* hexagonal Ho1 In1 Zn1 [#194]: r²SCAN G-modulus 49 GPa, Young's modulus 121 GPa
* Zr2V2C3 [C2/m]: r²SCAN G-modulus 135 GPa, Young's modulus 332 GPa
* pyrochlore ytterbium titanate: r²SCAN G-modulus 110 GPa, Young's modulus 280 GPa
* tetragonal Si3 Tc5 [#140]: r²SCAN G-modulus 112 GPa, Young's modulus 297 GPa
* SrAuGa [Imm2]: r2SCAN+rVV10 G-modulus 24 GPa, Young's modulus 63 GPa
* monoclinic Be2 Te3 Zn1 [#9]: r²SCAN G-modulus 36 GPa, Young's modulus 88 GPa
* ZrAl2Ge [I4/mmm]: PBEsol G-modulus 70 GPa, Young's modulus 175 GPa
* hexagonal potassium sulphide [#194]: r2SCAN+rVV10 G-modulus 11 GPa, Young's modulus 29 GPa
* raspite-type PWO: r²SCAN G-modulus 29 GPa, Young's modulus 75 GPa
* rhombohedral Ag17 Pt9 Sn1 [#160]: r²SCAN G-modulus 45 GPa, Young's modulus 122 GPa
* monoclinic Ce1 K2 Mn1 O4 [#10]: r2SCAN+U G-modulus 39 GPa, Young's modulus 102 GPa
* orthorhombic ordered BaTe<sub>0.5</sub>Se<sub>1.5</sub> [#71]: r2SCAN+rVV10 G-modulus 18 GPa, Young's modulus 48 GPa
* orthorhombic Co3 Mn2 Si1 [#65]: r²SCAN G-modulus 123 GPa, Young's modulus 310 GPa
* tetragonal Co2 Ga1 Zr2 [#127]: r²SCAN G-modulus 56 GPa, Young's modulus 147 GPa
* monoclinic Ba2 Se4 V1 [#11]: r²SCAN G-modulus 12 GPa, Young's modulus 32 GPa
* hexagonal N1 Sn1 Zr2 [#194]: r²SCAN G-modulus 78 GPa, Young's modulus 199 GPa